DFT-r2SCAN gives an O atom (bonded to 3 In; 3.47 Å from the defect) at interstitial H (charge -1; as a hydroxyl; nearest metals In at 2.6 Å, In at 2.7 Å, In at 2.7 Å, In at 2.8 Å and In at 2.9 Å) in amorphous In2O3 (remark: not checked against measurements; a learned potential made the glass; it may ionize in a larger cell; metals trap two of the electrons, and in HSE06 such forms are almost never as stable as charge +1; without the cell's charged background, about 0.2 eV higher per unit of positive charge; with the core hole its sign may differ) an O 1s BE shift (initial state only) vs. mean O BE of the defect-free film of -0.69 eV and an initial-state O 1s core-level binding energy shift relative to the same atom in the defect-free structure of 0.07 eV.
PBE0-D3(BJ)//ωB97X-D3(BJ) predicts that the gas-phase dissociative ionization e⁻ + V(OMe) → V + OCH3⁺ (rearranged) + 2 e⁻ (remark: not checked against measurements; a ground state's spin is unsure) has a 0 K thermochemical threshold energy of 11.50 eV.
PBEsol ΔSCF on r2SCAN+rVV10 geometries predicts that an O atom (in CF2O; bonded to C, and to Si of the surface) of reacted COF2 (turned into CHF2O2 (with OH from the slab, on Si)) on α-cristobalite SiO2(101) with 4.9 single silanols per nm² (coverage 0.61 per nm²) (remark: its lab check passed, but had no case like this; other products may be lower) has an O 1s binding energy (referenced to the vacuum level of the adsorbate-free surface, calibrated to one measured line) of 538.90 eV and an E_B(O 1s) − E_B(substrate O 1s) of 0.95 eV.
r2SCAN-D4//ωB97X-D3(BJ) predicts that the gas-phase ion-pair formation e⁻ + SnH2(NCMe) → SnH(NCMe)⁺ + H⁻ + e⁻ (NCMe: acetonitrile) (remark: not checked against measurements) has a 0 K thermochemical threshold energy of 7.92 eV.
ωB97X-D3(BJ) predicts that the transition state for SiCl3(CH2CH2CH3) + Si(OCH3)(OSiH3)3 → Si(OSiH3)3(OSiCl2(CH2CH2CH3)) + CH3Cl in the gas phase (singlet path; second reactant: a molecular model of a methoxy group; surface modeled: silica) has an unsigned imaginary frequency ν_i of 545 cm^-1 and a total Hirshfeld charge of the reactant 1 fragment of -0.17 e.
HSE06 ΔSCF on r2SCAN geometries predicts that N_O in orthorhombic Si2N2O (Cmc21) (charge -1, atom: O with 2 Si at 1.63 Å, 3.4 Å from the defect) (remark: such values missed their lab check) has a binding-energy shift of the O 1s photoemission peak from its position in the defect-free material of -0.68 eV.
r2SCAN on r2SCAN+rVV10 geometries gives a surface Ru atom (bonded to 9 Ru, and to C of the adsorbate; level with the adsorbate-free surface's top heavy atom; one of 3 alike) beside the adsorbed product of the step GaMe3 → GaMe2* + Me* on pristine Ru(0001) (surface coverage 0.99 nm⁻²) (remark: the product may have lower forms) a net Bader charge of the ruthenium atom in the ground state of 0.06 e and a final-state Bader charge of Ru, including the core-hole charge of -0.22 e.
ωB97X-D3(BJ) predicts that gaseous InCl(OtBu) (name: (tert-butoxo)chloroindium) has a d(In–Cl) of 2.347 angstrom, a d(In–O) of 1.999 angstrom and a ∠Cl–In–O of 113 deg.
HSE06 on r2SCAN geometries predicts that P replacing Te at the coherent twin interface with (111) twin plane in cubic ZnTe (F-43m) (rotational twin, defect charge q = -1) (remark: not checked against measurements) has a dopant segregation energy at the site closest to the fault plane, taken from the side of the polar fault with the lower dopant energy, negative values meaning segregation is favored of 0.026 eV and a dopant segregation energy at the most favorable site near the fault, taken from the side of the polar fault with the lower dopant energy, negative values meaning segregation is favored of 0.001 eV.
ωB97M-V//ωB97X-D3(BJ) gives the vapor-phase conversion of IrCl(CO)3 into IrH(SiH3)Cl(CO)3 via SiH4 oxidative addition (remark: this method missed its lab check on transition metals' reaction enthalpies) a 298 K reaction enthalpy of -60.3 kJ/mol, a molar Gibbs energy change on reaction at 100 °C and a pressure of 1 bar of -8.5 kJ/mol, a molar Gibbs energy change on reaction at 200 °C and a pressure of 1 bar of 5.5 kJ/mol, a molar Gibbs energy change on reaction at 300 °C and a pressure of 1 bar of 19.2 kJ/mol and a molar Gibbs energy change on reaction at 400 °C and a pressure of 1 bar of 32.8 kJ/mol.
r2SCAN+rVV10 predicts that a C atom (bonded to H and 2 C, and to Si of the surface) of intact adsorbed thiophene on NiSi(010) (clean surface, Pnma indexing, b = shortest axis) (surface coverage 0.89 nm⁻²) (remark: the thin slab distorts; the surface is metastable, as it has a lower form) has a r(C-H) of 1.09 angstrom, a shortest C–C bond length of 1.51 angstrom, a maximum bond distance r_max(C–C) of 1.56 angstrom, a d(C–Si_surf) of 1.94 angstrom and a vertical offset Δz from the highest non-H atom of the pre-adsorption surface of 1.8 angstrom.
RPBE + harmonic transition-state theory on rescaled rev-vdW-DF2 geometries and vibrations predicts that upward diffusion of subsurface oxygen at the Al/Rh-terminated (110) facet of RhAl (surface coverage of 5.3 O atoms per nm², 4 per supercell, most weakly adsorbed atom going from its most favorable site no deeper than 2.15 Å to its most favorable surface site, the rest left on the surface) (remark: not checked against measurements) has a common logarithm of the first-order rate constant (s⁻¹) at 200 °C of 12.0, a common logarithm of the first-order rate constant (s⁻¹) at 300 °C of 12.1 and a common logarithm of the first-order rate constant (s⁻¹) at 400 °C of 12.3.
scalar-relativistic r2SCAN gives an isolated pair of neutral Cl and Sb atoms (lowest electronic state found, positive if the Sb end is positive) a dipole moment at R = 0.6 Å of -1.58 D, a dipole moment at R = 0.7 Å of -1.14 D, a dipole moment at R = 0.8 Å of -0.56 D, a dipole moment at R = 0.9 Å of -0.82 D, a dipole moment at R = 1 Å of -1.43 D and a dipole moment at R = 1.1 Å of -2.04 D.
r2SCAN+rVV10 on rescaled rev-vdW-DF2 geometries gives In in place of one Si atom in the top plane of the Si-terminated IrSi(011) surface (axes b < a < c) (remark: the same calculation in rev-vdW-DF2 missed its lab check on pure metals; reference state: a whole plane shifted sideways, so it may depend on the slab's size) an energy of the impurity at this site relative to the same kind of site 4.5 Å deep (negative means more stable here) of -1.49 eV.
DFT-r2SCAN predicts that calcium-doped HfO2, monoclinic P21/c polymorph, 6.25% cation-site substitution, 3.12% of O sites vacant as compensation (cell and ions relaxed to zero stress, single Hf30Ca2O62 SQS cell) (remark: not checked against measurements) has a direction-averaged optical permittivity of 4.42.
ωB97M-V/SMD//B3LYP-D4 gives the aqueous cleavage of the Si-Si bond of Si(SiH3)3-SiH3 (a cluster model of silicon) by HF2⁻ (3 further explicit waters, etchant at 1 mol/L, associative path) (remark: this method missed its lab check) an electronic energy of the pre-reaction complex with respect to the separated reactants of -21.4 kJ/mol, an E_elec rel. to isolated reactants (TS1, Si-F formation, 2 × H transfer) of 14.5 kJ/mol, an electronic energy ΔE of the addition intermediate referenced to the free reactants of 12.8 kJ/mol, an electronic energy of the second transition state relative to the separated reactants (Si-Si breaks and H transfer) of 75.7 kJ/mol and a ΔE_elec of the product complex vs. separated reactants of -87.3 kJ/mol.
DFT-r2SCAN predicts that N_i in baddeleyite (ZrO2) (charge -1, at a 3-fold site of O, C1 symmetry, local vibrational mode: the only one, mainly a stretch of O-N) (remark: its lab check passed, but had no case like this; the structure may be metastable in r2SCAN) has a ν_harm(¹⁵N) − ν_harm(¹⁴N) for isotopic substitution of the defect N of -15.5 cm^-1 and a Δω_harm (¹⁶O → ¹⁸O at an O site 1.49 Å from the defect N) of -22.9 cm^-1.
DFT-HSE06 gives Fe_i in zinc blende Si0.5Ge0.5 (ordered compound, not a random alloy, M_tot(q = +1) = 3 μB, M_tot(q = 0) = 2 μB) (remark: such barriers missed their lab check, and real ones can be far lower) a classical electron trapping barrier from configuration-coordinate potential energy curves, defect charge +1 before capture of 0.16 eV, a Marcus-theory energy barrier to electron capture, initial charge +1 of 0.13 eV and a Marcus barrier for hole capture in charge state 0 of 0.73 eV.
ωB97M-V/SMD//B3LYP-D4 predicts that the aqueous cleavage of the Ge-Ge bond of GeHF2-GeH3 (a cluster model of germanium) by F⁻ (3 further explicit waters, etchant at 1 mol/L, associative path) (remark: this method missed its lab check) has a Gibbs free energy change at 25 °C from the separated reactants to transition state 4 (H-transfer step) of 114.6 kJ/mol and a Gibbs energy ΔG of the post-reactive complex relative to the reactants at infinite separation (25 °C) of -8.1 kJ/mol.
RPBE//r2SCAN+rVV10 gives the removal of one surface atom as AlO(g) on bare Al(110) following oxygen adsorption, 6.7 × 10¹⁴ cm⁻² O added (0.90 nm² supercell) (remark: not checked against measurements; a rebuilt layer, which a real surface needn't reach; an upper bound) a removal energy at the easiest site found, with any ligands taken from the surface of 5.64 eV.
ωB97M-V//ωB97X-D3(BJ) predicts that the gas-phase dissociation BMeEt⁺ → BEt⁺ (rearranged) + CH3 (remark: not checked against measurements) has an energy change on dissociation at 0 K of 5.89 eV.
LAK predicts that Chevrel-phase LaMo6S8 (r²SCAN geometry) has a ballistic-limit conductance per cross-sectional area, current crossing the (0001) plane of 0.225 ×10¹⁵ S/m², a ballistic-limit conductance per cross-sectional area, current crossing the (10-10) plane of 0.105 ×10¹⁵ S/m², a ballistic-limit conductance per cross-sectional area, current crossing the (11-20) plane of 0.104 ×10¹⁵ S/m² and a ballistic-limit conductance per cross-sectional area, current crossing the (10-11) plane of 0.153 ×10¹⁵ S/m².
DFT-PBEsol gives the band of the bend of SiH bonded to three Si (2 modes per cell) at the reacting site after the step N-H* + SiMe3(NMe2) → N-SiMe3* + HNMe2 on Si(100)-(2×1), with one NH2 and one H on each dimer, and every NH2 on the same side of the row (1.2 nm² cell) (remark: not checked against measurements; the product may have lower forms) an infrared intensity per cell for polarization perpendicular to the surface of 0.5 km/mol.
DFT-HSE06 predicts that tetragonal (P42/nmc) HfO2 with Ni on 9.38% of the cation sites and compensating vacancies on 4.69% of the O sites (stress-free, one quasi-random Hf29Ni3O61 cell) (remark: not checked against measurements; the tetragonal cell is distorted, and is tetragonal only on average) has a theoretical VBM–CBM gap (counting any defect levels) of 4.62 eV.